Q: What does DFT (LDA) give for rhombohedral SrPbCl4 (R-3m, rhombohedral) (superlattice with a 1 + 1 repeat) (remark: doubtful: it includes the strain energy of another functional's geometry)?
A: The formation enthalpy is -2.03 eV atom⁻¹.

Q: What does MACE-MPA-0 (machine-learned potential) give for orthorhombic Al4ZrTiO10 (Amm2, orthorhombic)?
A: The formation enthalpy is -3.20 eV atom⁻¹.

Task: estimate the SevenNet-0 (machine-learned potential) result for tetragonal Mn3PtAs (P-4m2, tetragonal).
Answer: formation enthalpy 0.28 eV atom⁻¹

Task: estimate the DFT-PBEsol result for tetragonal InB4P4Sb (I-4, tetragonal).
Answer: formation enthalpy -0.07 eV atom⁻¹

Q: What does PET-OMat-S (machine-learned potential) give for CaPtGeSi2 (I4mm)?
A: The formation enthalpy is -0.61 eV atom⁻¹.

Task: estimate the DFT-r2SCAN result for monoclinic Mg2CuN2 (C2/m, monoclinic).
Answer: formation enthalpy -0.42 eV atom⁻¹

Q: What does AM05 give for hexagonal BaPt3Cu2 (P6/mmm, hexagonal)?
A: The formation enthalpy is -0.45 eV atom⁻¹.

Task: estimate the DFT-PBEsol result for orthorhombic Ag2GeSiS4 (Fmm2, orthorhombic).
Answer: formation enthalpy -0.34 eV atom⁻¹

Task: estimate the r2SCAN+SOC result for trigonal AuCuAl (P3m1, trigonal) (remark: doubtful: it includes the strain energy of another functional's geometry).
Answer: formation enthalpy -0.19 eV atom⁻¹

Task: estimate the DFT-r2SCAN result for orthorhombic Fr2CuAgS4 (Amm2, orthorhombic).
Answer: formation enthalpy -0.61 eV atom⁻¹

Task: estimate the rVV10 result for trigonal HfMoS2Te2 (P3m1, trigonal).
Answer: formation enthalpy -0.73 eV atom⁻¹

Q: What does DFT-PBEsol give for tetragonal Fe6AlGe (P4/mmm, tetragonal)?
A: The formation enthalpy is -0.16 eV atom⁻¹.

Q: What does r2SCAN+SOC give for tetragonal BaYZn (P4/mmm, tetragonal)?
A: The formation enthalpy is -0.07 eV atom⁻¹.

Q: What does revTPSS give for inverse perovskite Ba3PbO?
A: The formation enthalpy is -1.43 eV atom⁻¹.

Q: What does SevenNet-0 (machine-learned potential) give for monoclinic indium oxyfluoride (P21/c, monoclinic) (remark: doubtful)?
A: The formation enthalpy is -1.99 eV atom⁻¹.

Task: estimate the rev-vdW-DF2 result for rhombohedral CdHgZn2Te4 (R3m, rhombohedral) (remark: doubtful: it includes the strain energy of another functional's geometry).
Answer: formation enthalpy -0.30 eV atom⁻¹

Q: What does DFT-PBEsol give for tetragonal Ag2AlBS4 (I-4, tetragonal)?
A: The formation enthalpy is -0.53 eV atom⁻¹.

Q: What does DFT-r2SCAN give for hexagonal MnMoN2 (P63/mmc, hexagonal) (remark: not the ground state)?
A: The formation enthalpy is -0.61 eV atom⁻¹.

Q: What does DFT-r2SCAN give for cubic ScPdCu4 (F-43m, cubic)?
A: The formation enthalpy is -0.36 eV atom⁻¹.

Task: estimate the SevenNet-l3i5 (machine-learned potential) result for rhombohedral Ba2CuO2F (R-3m, rhombohedral).
Answer: formation enthalpy -2.39 eV atom⁻¹

Q: What does r2SCAN-L give for Ti2VMoC4 (P2/m) (remark: doubtful: it includes the strain energy of another functional's geometry)?
A: The formation enthalpy is -0.68 eV atom⁻¹.

Task: estimate the DFT-r2SCAN result for RbK3Cu4O4 (Imm2).
Answer: formation enthalpy -1.06 eV atom⁻¹

Q: What does DFT-r2SCAN give for cubic ScCu4Au (F-43m, cubic)?
A: The formation enthalpy is -0.33 eV atom⁻¹.

Q: What does r2SCAN+D3(BJ) give for triclinic CaGe2O5 (remark: doubtful: it includes the strain energy of another functional's geometry)?
A: The formation enthalpy is -2.33 eV atom⁻¹.

Task: estimate the optB88-vdW result for HfTiGe (Ima2).
Answer: formation enthalpy -0.54 eV atom⁻¹

Task: estimate the DFT-HSE06 result for orthorhombic Y5SbBi4 (Immm, orthorhombic).
Answer: formation enthalpy -1.20 eV atom⁻¹

Task: estimate the DFT (LDA) result for zircon-type lanthanum vanadate.
Answer: formation enthalpy -3.34 eV atom⁻¹

Q: What does DFT-r2SCAN give for tetragonal Ru2AgCu5 (P4/mmm, tetragonal)?
A: The formation enthalpy is 0.28 eV atom⁻¹.

Task: estimate the optB88-vdW result for hexagonal HfZrTiN3 (P63mc, hexagonal) (remark: doubtful: it includes the strain energy of another functional's geometry).
Answer: formation enthalpy -1.93 eV atom⁻¹

Q: What does DFT (LDA) give for monoclinic La2TeSeS (P2/m, monoclinic) (remark: doubtful: it includes the strain energy of another functional's geometry)?
A: The formation enthalpy is -1.73 eV atom⁻¹.

Task: estimate the DFT-PBEsol result for orthorhombic BaCa3O4 (Cmmm, orthorhombic).
Answer: formation enthalpy -2.83 eV atom⁻¹

Task: estimate the r2SCAN+D3(BJ) result for monoclinic YInBr6 (C2, monoclinic).
Answer: formation enthalpy -1.79 eV atom⁻¹